Within MACE-MPA-0 (machine-learned potential), MnRe5Cd2Ge4 (space group Cmmm) (remark: not the ground state) is found to have a Debye temperature from elastic wave velocities of 280.4 K.

Within PBEsol, Al₄Ni₃Ag (space group P4̄m2) is found to have an average volume per atom of 13.2 Å3/atom.

A neutral vacancy on the Au sublattice (VAu) (site 2 of 2) in YPtAu₂ (space group I4̄m2) (supercell size: 36 atoms, reference: pure elements) was studied in r2SCAN+SOC (remark: doubtful: it includes the strain energy of another functional's geometry), where its formation energy equals 1.15 eV.

Within HISS, a (100)-oriented film of TiCoPtGa (around 10 angstroms thick, outermost gallium swapped out for indium) is found to have a workfunction of 4.39 eV.

Within PBEsol, ZrTi2Ru3 (space group P4/mmm) is found to have an enthalpy of formation of -0.68 eV per atom.

A B-on-C substitution (BC) in Zr₃CN₂ (space group P6̄m2) (substituted fraction x = 1/6) was studied in r2SCAN, where its unit cell dimension a equals 3.230 Å, its c-axis lattice parameter equals 16.60 Å, its average nearest-neighbor distance at the 6-coordinate dopant site equals 2.354 Å and its relative change in volume per atom equals 0.635 %.

Within HSE06, a Re-on-Si substitution (ReSi) in C40 CrSi₂ (space group P6₂22) (substituted fraction x = 1/18) (remark: doubtful: the cell isn't fully relaxed) is found to have a computed energy of the lowest unoccupied state relative to the highest occupied state of 0.000 eV.

Within r2SCAN, a neutral Si vacancy in Zr3FeAl3Si2 (space group P31m) (27-atom cell, from the pure elements) is found to have a formation energy of 2.41 eV.

Within PBEsol, Mg₄Zn₃ (space group R3̄) is found to have a D(E) averaged from about 0.4 eV below to about 0.4 eV above EF of 0.315 states/eV per atom.

A neutral vacancy on the As sublattice (VAs) (next to 3 Al and 1 In) in InAl₅As₆ (space group C2) (supercell size: 48 atoms, reference: pure elements) was studied in HSE06, where its formation energy equals 3.96 eV.

Cs2MgCrH6 (space group P-3m1) was studied in r2SCAN, where its single-crystal elastic constant C44 equals 6.72 GPa, its max. atomic spin moment ms equals 1.590 μ_B, its ν_VRH equals 0.256, its longitudinal wave velocity of the polycrystalline aggregate equals 3.310 km/s, its S-wave velocity of the polycrystalline material equals 1.896 km/s and its Debye temperature from elastic wave velocities equals 241.2 K.

Within mBEEF, a (100)-oriented V₄Ru₄Ni₅ surface (space group I4/m) (13.8 Å thick layer) is found to have a workfunction of 4.27 eV.

Within HSE06, the (111) surface of Li2PtH6 (space group Fm-3m) (3.8 Å film) is found to have an E_surf of 0.12 J/m^2.

Within r2SCAN, HfZrO₄ (space group Pmn2₁) is found to have a median photon energy of the optical transitions of 8.892 eV and a mixing enthalpy with respect to Pnma HfO₂ and Pnma ZrO₂ of 1.337 meV/atom.

Within BEEF-vdW, Si-III is found to have a computed energy of the lowest unoccupied state relative to the highest occupied state of 0.000 eV.

Nb6PtB7 (space group C2/c) (far pair) was studied in PET-OMAD-S (machine-learned potential), where its binding energy Eb of the defect pair (negative for attraction) equals 0.272 eV.

Within r2SCAN, InGa₆AlP₈ (space group P1) is found to have a computed widest gap in the density of states around EF of 0.884 eV and a computed energy of the lowest unoccupied state relative to the highest occupied state of 0.884 eV.

Within PBEsol, a neutral vacancy on the Ba sublattice (VBa) (8-fold site) in Ba₃GaO₅ (space group I4/mcm) (supercell size: 36 atoms, reference: pure elements) is found to have a formation energy of 8.53 eV.

Cd₇Se₆Te (space group I4̄m2) was studied in LDA, where its computed energy of the lowest unoccupied state relative to the highest occupied state equals 0.172 eV.

ScZrIrAg (space group F-43m) was studied in PET-MAD-S 1.6 (machine-learned potential), where its lowest optical-branch frequency at the BZ center (negative for an imaginary mode) equals 71.46 cm-1.

Within PBEsol, V₄W₃ (space group I4/mmm) is found to have a single-crystal elastic constant C33 of 372.7 GPa, a single-crystal elastic constant C44 of 20.63 GPa, a ν_VRH of 0.410, a longitudinal wave velocity of the polycrystalline aggregate of 4.928 km/s, a S-wave velocity of the polycrystalline material of 1.927 km/s and a Debye temperature from elastic wave velocities of 269.3 K.

InAl₃AsP₃ (space group Pmm2) was studied in GFN1-xTB (tight binding), where its S-wave velocity of the polycrystalline material equals 2.971 km/s and its Debye temperature from elastic wave velocities equals 350.1 K.

The (100) surface of MgLaPt (space group P4/nmm) (4.2 Å film) was studied in r2SCAN, where its computed VBM–CBM gap equals 0.00 eV.

Within r2SCAN+D3(BJ), a (001)-oriented Ra₂GeO₄ surface (space group I4/mmm) (13.3 Å thick layer) is found to have an E_vac − E_CBM of 0.58 eV.